DFT results

Within PBEsol+D3(BJ), C10H4F2O2Se (Pnma) is found to have a calculated electronic band gap of 3.14 eV.